the gas-phase dissociative ionization e⁻ + NiCp(allyl) → NiCp⁺ + allyl + 2 e⁻
functional: B2GP-PLYP-D3(BJ)//ωB97X-D3(BJ)
remark: not checked against measurements; the double hybrid and the other functionals disagree
thermodynamic threshold (T = 0 K): 10.76 eV

dissociative electron capture by gaseous C2F5CH2OH to form the C2F5⁻ anion and neutral CH2OH, parent molecule: 2,2,3,3,3-pentafluoro-1-propanol
functional: r2SCAN-D4//ωB97X-D3(BJ)
remark: not checked against measurements
thermodynamic threshold (T = 0 K): 1.94 eV

gas-phase dissociative ionization e⁻ + BMe(NMe3) → BMe⁺ + NMe3 + 2 e⁻
functional: PBE0-D3(BJ)//ωB97X-D3(BJ)
remark: not checked against measurements
thermodynamic threshold (T = 0 K): 9.16 eV

the gas-phase dissociative ionization e⁻ + IrCl3(NH2) → IrCl2(NH2) + Cl⁺ + 2 e⁻
functional: B2GP-PLYP-D3(BJ)//ωB97X-D3(BJ)
remark: not checked against measurements; spin-contaminated
thermodynamic threshold (T = 0 K): 15.04 eV

gas-phase ion-pair formation e⁻ + IrMeCl → IrCl⁻ + CH3⁺ + e⁻
functional: r2SCAN-D4//ωB97X-D3(BJ)
remark: not checked against measurements; a ground state's spin is unsure
thermodynamic threshold (T = 0 K): 10.83 eV

gas-phase dissociative electron attachment e⁻ + HNsBu2 → CH3CH2CH(CH3)NH⁻ + CH3CHCH2CH3, parent molecule: di-sec-butylamine
functional: PBE0-D3(BJ)//ωB97X-D3(BJ)
remark: not checked against measurements
thermodynamic threshold (T = 0 K): 2.60 eV

gas-phase dissociative electron attachment e⁻ + n-C3F7I → n-C3F7 + I⁻, parent molecule: heptafluoro-1-iodopropane
functional: ωB97M-V//ωB97X-D3(BJ)
remark: not checked against measurements
thermodynamic threshold (T = 0 K): -0.78 eV

production of SiH3⁻ plus SiH2(NiPr2) by dissociative attachment of a free electron to vapor-phase Si2H5(NiPr2), parent molecule: (diisopropylamino)disilane
functional: ωB97M-V//ωB97X-D3(BJ)
remark: not checked against measurements
thermodynamic threshold (T = 0 K): 1.73 eV